Calculated properties

r2SCAN+rVV10 predicts that Pt(MeCp)Me3 adsorbed on GaN(0001), with NH2 on three in four of the top Ga atoms and NH3 on the rest (molecular adsorbate, areal density 0.95 nm⁻²) (remark: the slab has an unscreened polarization field) has a shortest nonbonded H···N distance between adsorbate H and surface N of 2.58 Å and a maximum adsorption-induced Pt–C bond length change of -0.016 Å.